Calculated properties

Crystal  Space group  Method  Result
cubic Ir2Sb  Fm-3m  GGA-PBE  magnetic moment per atom 0.00 μB per atom
monoclinic F13Fe4  C2  r2SCAN+U  average volume per atom 13.2 Å³/atom
hexagonal BiNa2  P-62c  r²SCAN  formation energy per atom -0.46 eV per atom
cubic FeO6SiSr2  Fm-3m  r2SCAN+U  maximum atomic magnetic moment μ_max 3.98 μB; μ0M 0.42 T
YZnAlSi2  P3m1  r²SCAN  bulk modulus K 82 GPa
monoclinic Cr3LiO8  C2/m  r2SCAN+U  maximum atomic magnetic moment μ_max 2.33 μB; μ0M 0.00 T; energy change from FM to the most stable non-FM ordering -3 meV per magnetic atom
cubic K2O3Sn2  -  an optimally tuned hybrid (PBE-based)  tuned SR EXX fraction 44.3 %; spread of the Wannier function used for tuning 1.87 Å²
monoclinic As2Li2Si  C2/c  r²SCAN  magnetic moment per atom 0.00 μB per atom